First-principles data

aqueous cleavage of the Sn-O bond of Sn(OH)3-OGa(OH)2(H2O) (a cluster model of an oxide of In, Ga, Zn or Sn, such as IGZO or ITO) by HCl, 3 extra explicit H2O, [preassociated etchant] = 1 M, via initial coordination of the entering group to the metal by LC-ωPBE-D3(BJ)/SMD//B3LYP-D4 (remark: this method missed its lab check; the metal has fewer neighbors than in many solids, so may react far more easily than its film; the metal may hold too few waters; ωB97M-V's barriers on metals are below measured ones; forms with a further bridge, which can be much lower, were left out) => free energy of activation ΔG_act (25 °C, max. rise from reactants or any prior minimum) 48.8 kJ/mol, log10 of the pseudo-first-order Eyring rate constant per bond in s⁻¹ at 25 °C and 1 mol/L preassociated etchant 4.2
aqueous cleavage of the Si-O bond of Si(CH3)2-O in the ring Si(CH3)2O(SiH2O)2 (a cluster model of a low-k organosilicate) by water, 3 additional explicit water molecules, pure water, associative pathway, not the lowest one found by LC-ωPBE-D3(BJ)/SMD//B3LYP-D4 (remark: this method missed its lab check) => free energy of activation ΔG_act (25 °C, max. rise from reactants or any prior minimum) 132.2 kJ/mol